DFT-PBE predicts that the (100) surface of rock-salt LuTe (Fm-3m) has a workfunction of 3.30 eV.
DFT-PBEsol predicts that Tb2W2Si2C (C2/m) has an E$_{form}$ of -0.58 eV per atom.